Ge(100)(2×1) with two H atoms per dimer (one on each Ge), etch step (*Ge)2(*GeH)GeH + HCl(g) → (*Ge)2(*GeH)GeCl + H2(g) (HCl replacing H), 1.28 nm² surface cell by transition-state theory on HSE06-D3(BJ)//r2SCAN+rVV10 with a CCSD(T) cluster correction (remark: r2SCAN+rVV10 missed its lab check on barriers) -> log10 reaction rate (s⁻¹ per free site, from gas, 1 Torr, 25 °C) -17.5, log10 reaction rate (s⁻¹ per free site, from gas, 1 Torr, 250 °C) -8.3, log10 reaction rate (s⁻¹ per free site, from gas, 1 Torr, 600 °C) -3.3, log10 of the elementary-step rate constant in s⁻¹ from the adsorbed state at T = 25 °C -11.4, log10 of the elementary-step rate constant in s⁻¹ from the adsorbed state at T = 250 °C -1.1
hydroxylated m-HfO₂(1̄11) with 2.3 terminal and 2.3 bridging OH groups per nm², reaction O-Hf(NEtMe)3* + H2O → O-Hf(NEtMe)2(OH)* + HNEtMe (co-reactant's ligand exchange; following O-H* + Hf(NEtMe)4 → O-Hf(NEtMe)3* + HNEtMe; the grafted Hf is bonded to two O of the surface), 1.31 nm² surface cell by transition-state theory on HSE06-D3(BJ)//r2SCAN+rVV10 (remark: r2SCAN+rVV10 missed its lab check on barriers; a higher saddle may lie on the way; the barrier may be largely the molecule's release from another site) -> base-10 logarithm of the per-site rate (s⁻¹, per free site) of barrier crossing from the gas at 1 Torr and 300 °C 1.4, base-10 logarithm of the per-site rate (s⁻¹, per free site) of barrier crossing from the gas at 1 Torr and 400 °C 1.4, log10 k_ads→TS (k in s⁻¹) at 100 °C -3.0, log10 k_ads→TS (k in s⁻¹) at 200 °C 0.3, log10 k_ads→TS (k in s⁻¹) at 300 °C 2.5, log10 k_ads→TS (k in s⁻¹) at 400 °C 4.1
β-Si₃N₄(0001) with 6.0 surface NH₂ and 6.0 surface NH species per square nanometre, reaction N-H* + ZrCl4 → N-ZrCl3* + HCl (first ligand exchange), 1.50 nm² surface cell by transition-state theory on rev-vdW-DF2//r2SCAN+rVV10 (remark: r2SCAN+rVV10 missed its lab check on barriers; a higher saddle may lie on the way; the products lie above the transition state) -> base-10 logarithm of the per-site rate (s⁻¹, per free site) of barrier crossing from the gas at 1 Torr and 300 °C 2.7, base-10 logarithm of the per-site rate (s⁻¹, per free site) of barrier crossing from the gas at 1 Torr and 400 °C 2.4
amorphous SiO₂ surface with a coverage of 4.1 OH/nm², etch step (*O)3SiF + NH3(g) → (*O)2SiF(NH2) + *OH (NH3 breaking the Si-O back bond), site: Si, initial bonds: F 1.58 Å, O 1.60 Å, O 1.61 Å, O 1.63 Å, bond broken: 1.61 Å, cell area: 1.45 nm² by transition-state theory on rev-vdW-DF2//r2SCAN+rVV10 (remark: r2SCAN+rVV10 missed its lab check on barriers; a higher saddle may lie on the way; one patch of a glass that a learned potential made; one site of one small amorphous model; the reference surface relaxed to a lower form; the surface is metastable, as it has a lower form) -> log10 reaction rate (s⁻¹ per free site, from gas, 1 Torr, 250 °C) -2.6, log10 reaction rate (s⁻¹ per free site, from gas, 1 Torr, 600 °C) -0.8, log10 of the elementary-step rate constant in s⁻¹ from the adsorbed state at T = 25 °C -5.8, log10 of the elementary-step rate constant in s⁻¹ from the adsorbed state at T = 250 °C 1.7, log10 of the elementary-step rate constant in s⁻¹ from the adsorbed state at T = 600 °C 5.7
H-terminated Si(111) with one H per top-layer Si atom, etch step H2O2(g) → H2O (near the surface, with no covalent bond to it) + O (on its neighbour Si and the site's own Si), with the surface's Si-Si (the named bond) parted (the first reaction of H2O2 near the Si-Si back bond of (*Si)2SiF2; once the site has reacted with 1 HF), 1.15 nm² surface cell by transition-state theory on rev-vdW-DF2//r2SCAN+rVV10 (remark: r2SCAN+rVV10 missed its lab check on barriers; another bond may react more easily) -> log10 of the rate per empty site in s⁻¹ for gas-phase reactant at 1 Torr crossing the barrier at 25 °C 1.2, log10 of the rate per empty site in s⁻¹ for gas-phase reactant at 1 Torr crossing the barrier at 250 °C 1.3, log10 of the rate per empty site in s⁻¹ for gas-phase reactant at 1 Torr crossing the barrier at 600 °C 1.6, log10 k_ads→TS (s⁻¹) at 25 °C, adsorbed state as reactant 7.6, log10 k_ads→TS (s⁻¹) at 250 °C, adsorbed state as reactant 9.3, log10 k_ads→TS (s⁻¹) at 600 °C, adsorbed state as reactant 10.2
Si(001)-(2×1) with SB steps having rebonded edges and H passivation away from the reaction site, reaction Ge2H6(g) → GeH3* + GeH3* (dissociative adsorption; GeH3 goes to the Ge atom and GeH3 to the Si atom) at two neighbouring rebonded atoms at a step's foot (bare Si and bare Ge), 4.73 nm² surface cell by transition-state theory on rev-vdW-DF2//r2SCAN+rVV10 (remark: r2SCAN+rVV10 missed its lab check on barriers) -> base-10 logarithm of the per-site rate (s⁻¹, per free site) of barrier crossing from the gas at 1 Torr and 400 °C 3.2, base-10 logarithm of the per-site rate (s⁻¹, per free site) of barrier crossing from the gas at 1 Torr and 600 °C 2.9, base-10 logarithm of the per-site rate (s⁻¹, per free site) of barrier crossing from the gas at 1 Torr and 800 °C 2.7, base-10 logarithm of the per-site rate (s⁻¹, per free site) of barrier crossing from the gas at 1 Torr and 1000 °C 2.6, log10 k_ads→TS (k in s⁻¹) at 400 °C 8.5, log10 k_ads→TS (k in s⁻¹) at 600 °C 9.4
H-covered 4H-SiC(0001) with bilayer steps, apart from the reacting sites, reaction H(g) + F* → HF(g) (abstraction by a radical) at a surface C atom at a step's edge, H on an adjacent C, 2.62 nm² surface cell by transition-state theory on rev-vdW-DF2//r2SCAN+rVV10 (remark: r2SCAN+rVV10 missed its lab check on barriers; a barrierless path may exist) -> base-10 logarithm of the per-site rate (s⁻¹, per free site) of barrier crossing from the gas at 1 Torr and 1100 °C 4.4, base-10 logarithm of the per-site rate (s⁻¹, per free site) of barrier crossing from the gas at 1 Torr and 1350 °C 4.6, base-10 logarithm of the per-site rate (s⁻¹, per free site) of barrier crossing from the gas at 1 Torr and 1600 °C 4.8
NH₂- and H-covered AlN(101̄0), each outermost Al bearing one NH₂ and each outermost N one H, reaction N-AlMe2* + H → N-AlMe* + CH4 (ligand's removal by a hydrogen atom; following N-H* + AlMe3 → N-AlMe2* + CH4; the grafted Al is bonded to one N and one NH2 of the surface), 0.93 nm² surface cell by transition-state theory on ωB97M-V//r2SCAN+rVV10 (remark: not checked against measurements) -> base-10 logarithm of the per-site rate (s⁻¹, per free site) of barrier crossing from the gas at 1 Torr and 100 °C -8.4, base-10 logarithm of the per-site rate (s⁻¹, per free site) of barrier crossing from the gas at 1 Torr and 200 °C -5.5, base-10 logarithm of the per-site rate (s⁻¹, per free site) of barrier crossing from the gas at 1 Torr and 300 °C -3.6, base-10 logarithm of the per-site rate (s⁻¹, per free site) of barrier crossing from the gas at 1 Torr and 400 °C -2.2
Pt(111), with a quarter layer of O in fcc hollows (2×2), etch step HF(g) → F (on 1 Pt) + H (on 1 O) (HF splitting its H-F bond, starting over Pt and O), 1.07 nm² surface cell by transition-state theory on RPBE//r2SCAN+rVV10 (remark: not checked against measurements; its electronic state is in doubt) -> log10 of the rate per empty site in s⁻¹ for gas-phase reactant at 1 Torr crossing the barrier at 25 °C -4.3, log10 of the rate per empty site in s⁻¹ for gas-phase reactant at 1 Torr crossing the barrier at 250 °C -1.2, log10 of the rate per empty site in s⁻¹ for gas-phase reactant at 1 Torr crossing the barrier at 600 °C 0.5